Task: estimate the DFT (r2SCAN) result for Y2Pt6Ge in C2/m, monoclinic.
Answer: formation energy -1.03 eV/atom